crystal  space group  case  experiment  functional  remark  result
Hf3CoGa3  C2/m  -  -  DFT-PBEsol  -  density of states within about 0.4 eV of the Fermi level 0.680 states/eV per atom; shear modulus (Hill average) 63.31 GPa; Young's modulus (Hill average) 165.3 GPa; Poisson's ratio (Hill average) 0.305; longitudinal speed of sound in a polycrystal 4.470 km/s; transverse speed of sound in a polycrystal 2.365 km/s
Nb4W5Mo  P4/mmm  (110) slab, 9.0 Å film  -  r2SCAN+SOC  -  work function 4.66 eV
Ca6Sn2O  P-3m1  neutral Sn_Ca, 27-atom cell, from the pure elements  -  rev-vdW-DF2  -  formation energy 0.33 eV
CaAgTeI  C2/m  -  -  r2SCAN+D4  -  computed band gap 2.43 eV
B20 RuGe  -  -  -  DFT-PBEsol  -  computed gap between filled and empty levels 0.138 eV
Mg2La3Ga9  C2/m  neutral Mg-on-Ga antisite (3-fold site), 28-atom cell  -  TM  -  density of states within about 0.4 eV of the Fermi level 0.390 states/eV per atom
Ir3Co  R-3m  (11-20) slab, 5.4 Å film  -  PBEsol+DMFT  -  largest lasting moment of a d shell in the paramagnet 1.268 μB; largest instantaneous moment of a d shell 1.784 μB; mass enhancement of the quasiparticles 1.790
NbW3S3Se5  Cm  neutral V_Se (site 5 of 5), 24-atom cell  -  GFN1-xTB (tight binding)  -  density of states within about 0.4 eV of the Fermi level 0.200 states/eV per atom
Bi2Ge3O9  P63/m  Ti_Bi, 1 in 4  -  HSE06+D3(BJ)  -  computed gap between filled and empty levels 2.863 eV; net spin moment of the cell 1 μB; largest spin moment on one atom 0.857 μB
Ba5Ga2Bi5  C2/m  (110) surface, 9.0 Å film  -  DFT (LDA)  doubtful: it includes the strain energy of another functional's geometry  surface energy 0.67 J/m2
SrAg8Ga4  P-1  -  -  r2SCAN+D4  -  density of states within about 0.4 eV of the Fermi level 0.286 states/eV per atom
Zr3Se4Te2  -  S_Te in a sheet, 10% S  -  DFT (LDA)  -  computed gap between filled and empty levels 0.057 eV
HfNiGe  P63mc  -  -  SevenNet-0 (machine-learned potential)  -  formation energy -0.74 eV/atom
Ba2SrAu  P4/mmm  Cs substituting for Ba, 1 in 16  -  r2SCAN+D4  -  substitution energy 0.85 eV
Sr6Mg2N  Fm-3m  -  -  OFR2  -  density of states within about 0.4 eV of the Fermi level 0.944 states/eV per atom
Cs2InF5  P4/mmm  Sr substituting for Cs, 1 in 8  -  DFT-HSE06  -  computed widest gap near the Fermi level 6.598 eV; computed gap between filled and empty levels 0.000 eV
zinc-blende LiBr  -  -  LiBr (rock salt, Fm-3m): band gap 7.6 eV (mostly low-temperature values)  B1WC  -  computed widest gap near the Fermi level 6.122 eV; computed gap between filled and empty levels 6.122 eV
SrSc2Te4  P21/m  Ba_Sr, 1 in 4  -  BEEF-vdW  doubtful: it includes the strain energy of another functional's geometry  substitution energy -0.20 eV
Ba2GaSe  Cmcm  (001) slab, 4.5 Å film  -  vdW-DF-cx  doubtful: it includes the strain energy of another functional's geometry  surface energy 0.67 J/m2
ZnTeO3  Pnma  -  ZnTeO3 (Pbca): formation enthalpy -717.4 kJ/mol (crystalline)  N12  -  formation energy -1.20 eV/atom
CsAgCl2  Cmcm  (001) surface, 5.5 Å film  -  DFT (LDA)  -  electron affinity 3.03 eV
Pt8Ni  I4/mmm  -  -  DFT-HSE06  doubtful  net magnetic moment 0.50 μB/atom
CaZn3Ga  I4mm  (100) surface, 6.3 Å film  -  DFT-PBEsol  -  surface energy 1.07 J/m2
β-MoGe2  I4/mmm  Cd_Ge, 25% Cd  -  DFT-r2SCAN  -  lattice constant a 3.322 Å; lattice constant c 8.816 Å; mean distance from the doped site to its 10 nearest neighbours 2.833 Å; change in volume per atom 7.788 %
NiNbO4  C2/m  (001) slab, 12.2 Å film  -  HSE03  -  net magnetic moment 0.17 μB/atom
InAl5Sb6  Pm  Pb substituting for Al (site 3 of 5), 1 in 10  -  r2SCAN+rVV10  -  computed gap between filled and empty levels 0.000 eV
Ni6Zn8Ga  R-3  (10-11) slab, 11.1 Å film  -  DFT-r2SCAN  -  work function 4.36 eV
Pt3Ag2  R-3m  -  -  TM  -  computed band gap 0.00 eV
Al5As2Sb3  Cm  -  -  DFT-r2SCAN  -  lattice constant a 7.302 Å; lattice constant b 21.19 Å; lattice constant c 4.224 Å
ZrTaCo4  F-43m  Y_Zr, 1 in 4  -  DFT-r2SCAN  -  lattice constant a 6.874 Å; mean distance from the doped site to its 16 nearest neighbours 2.921 Å; change in volume per atom 1.290 %
RbNiInCl6  P312  (11-20) slab, 9.5 Å film  -  SOGGA  -  computed band gap 0.78 eV
In4Ga2PAs5  Pm  neutral V_As (site 3 of 5), 24-atom cell  -  rev-vdW-DF2  doubtful  net spin moment of the cell 0.405 μB; largest spin moment on one atom 0.045 μB